Crystal	Space group	Case	Theory	Remark	Result
MgZr6Bi2	P31m	neutral Bi vacancy, 27-atom cell, from the pure elements	HSE	doubtful: it includes the strain energy of another functional's geometry	formation enthalpy 4.33 eV
tetragonal GaRh₂BaAs	I4mm	Hg substitutional on Ga, on 1 of 5 sublattice sites	r²SCAN+SOC	-	density of states within about 0.4 eV of the Fermi energy 0.314 states/eV per atom
Sc5SnTe5	C2/m	(100) surface, 18.4 Å film	HSE12s	doubtful: it includes the strain energy of another functional's geometry	surface energy γ 1.04 J/m²
(110)-oriented orthorhombic ZnCdS₂ surface	Pmn2₁	10.2 Å slab	HSE	-	average nearest-neighbour interatomic distance 2.345 Å; slab thickness between the outermost nuclei 8.546 Å; minimum atomic pair distance r_min 2.218 Å
KCrO2	C2/m	Pt substituting for Cr, 1 in 8	GGA-PBEsol	doubtful: the run may have ended in a false, metastable or unconverged electronic or spin state	total spin magnetic moment of the cell 2.001 Bohr magnetons
Cd4I5Br3	Pm	-	rVV10	doubtful: it relaxed to a cell whose proportions differ from the given one's by over 8%	harmonic average of the effective mass of holes over crystal directions 0.893 m_e; isotropic shear modulus μ (Hill approximation) 8.95 GPa; aggregate Young's modulus Y (VRH) 23.46 GPa; highest phonon frequency at q = 0 for the cell used in the calculation 152.7 cm^-1; mixing enthalpy with respect to R3̄m CdBr₂ and R3̄m CdI₂ 6.589 meV atom⁻¹; ν_H 0.311
cubic PtCr₄Mo	F4̄3m	neutral Mo-on-Pt antisite defect, 24-atom host supercell, chemical potentials taken from the elemental phases	r²SCAN	-	formation enthalpy 0.63 eV
(001)-oriented monoclinic NiY₂F₈ surface	C2/m	8.6 Å slab	HSE	-	ionization potential (IP) 7.85 eV
zinc-blende MgSe	F-43m	Sb substituting for Se, 1 in 27	TASK	-	total spin magnetic moment of the cell 0.979 Bohr magnetons; highest spin moment of any atom 0.298 Bohr magnetons
(100)-oriented tetragonal Zn₄CdS₄Se surface	I4̄m2	5.8 Å slab	r²SCAN	-	theoretical lowest direct band-gap energy E_dir 2.342 eV
Hg2MgBe2Se3Te2	Cm	-	LDA	doubtful: it includes the strain energy of another functional's geometry	mixing enthalpy with respect to Cm Hg₂Be₃Se₃Te₂ and Cm Hg₂Mg₃Se₃Te₂ 35.91 meV atom⁻¹
(010)-oriented monoclinic Al₂InP₃ surface	Cc	17.8 Å slab	HSE	-	surface energy γ 0.84 J/m²